## Sn2PO4Cl (Ama2), (001) in-plane biaxial strain of +1.6%, no out-of-plane cell relaxation
GGA-PBEsol results
hole mass (harmonic mean over directions): 0.696 m_e
energy relative to the unstrained cell: 1.874 meV/atom
mean in-plane stress, positive in tension: 1.379 GPa

## Sc3Ga2N5 (C2/m), (100) in-plane biaxial strain of -2.25%, no out-of-plane cell relaxation
GGA-PBEsol results
hole mass (harmonic mean over directions): 0.453 m_e
energy relative to the unstrained cell: 18.56 meV/atom
mean in-plane stress, positive in tension: -12.94 GPa

## LaSc4InN6 (C2/m)
LDA results
hole mass (harmonic mean over directions): 0.567 m_e

## In2AlGaO6 (R3)
GGA-PBE results
remark: doubtful
hole mass (harmonic mean over directions): 1.637 m_e

## YSb2BN4 (Cm), at 6 GPa
GGA-PBEsol results
hole mass (harmonic mean over directions): 0.734 m_e

## YAlN2 (Pm), on the lattice of ScAlN2
GGA-PBE results
remark: doubtful: the gap is so narrow that the bands may be inverted
hole mass (harmonic mean over directions): 0.441 m_e

## RbLuSbI (R3m), at 4 gigapascals
revPBE results
hole mass (harmonic mean over directions): 0.635 m_e

## MgHf2O5 (Cmcm), +2.25% uniaxial strain parallel to [001]
GGA-PBEsol results
remark: doubtful
hole mass (harmonic mean over directions): 1.087 m_e

## In3Al2As5 (Imm2)
GGA-PBEsol results
hole mass (harmonic mean over directions): 0.082 m_e
shear modulus (Hill average): 31.27 GPa
Young's modulus (Hill average): 80.30 GPa
Poisson's ratio (Hill average): 0.284
Vickers hardness (empirical estimate): 4.722 GPa

## Ba2ZnAsBi (Ima2)
GGA-PBE results
remark: doubtful
hole mass (harmonic mean over directions): 0.301 m_e

## ScBiAl2O6 (R3), (0001) in-plane biaxial strain of +3%, no out-of-plane cell relaxation
GGA-PBE results
hole mass (harmonic mean over directions): 2.046 m_e
energy relative to the unstrained cell: 24.76 meV/atom
mean in-plane stress, positive in tension: 11.93 GPa

## HfZr2SiO8 (Cmm2)
PBE+U results
hole mass (harmonic mean over directions): 2.426 m_e

## half-Heusler TiNiSi
PW91 results
hole mass (harmonic mean over directions): 1.146 m_e

## KSn4P3O12 (R3c), (0001)-plane biaxial strain: +2.4%
revTPSS results
remark: doubtful: the cells may differ in a second way, such as a distortion that only some of them made, so their differences needn't come from the stated change
hole mass (harmonic mean over directions): 2.304 m_e

## calcium dichloride, isolated sheet, uniaxial ΔL/L_0 = -3% along the in-plane direction orthogonal to a shortest lattice vector
GGA-PBEsol results
remark: doubtful
hole mass (harmonic mean over directions): 3.161 m_e

## germanium(II) fluoride (Pnma), (001)-plane biaxial strain: -0.75%
LDA results
remark: doubtful
hole mass (harmonic mean over directions): 6.914 m_e

## indium orthoniobate (P-4m2)
GGA-PBEsol results
hole mass (harmonic mean over directions): 1.640 m_e

## LaYGa2O6 (R32)
GGA-PBE results
remark: doubtful
hole mass (harmonic mean over directions): 1.701 m_e

## ScLuTa2O8 (Imm2)
LDA results
hole mass (harmonic mean over directions): 2.525 m_e

## Pb2GaNbO6 (P4/mmm), (100)-plane biaxial strain: -0.5%
GGA-PBE results
hole mass (harmonic mean over directions): 0.468 m_e

## SnGeSi2O8 (P3), at 2 gigapascals
GGA-PBEsol results
remark: doubtful
hole mass (harmonic mean over directions): 2.425 m_e

## α-germanium(II) selenide
rSCAN results
hole mass (harmonic mean over directions): 0.315 m_e

## InGaAl2O6 (R3), +1.2% uniaxial strain parallel to [0001]
GGA-PBEsol results
hole mass (harmonic mean over directions): 1.666 m_e
energy relative to the unstrained cell: 1.091 meV/atom
uniaxial stress, positive in tension: 3.330 GPa

## MgCdSc4O8 (F-43m)
GGA-PBEsol results
hole mass (harmonic mean over directions): 1.062 m_e
shear modulus (Hill average): 64.70 GPa
Young's modulus (Hill average): 170.2 GPa
elastic constant C11: 213.1 GPa
elastic constant C12: 123.3 GPa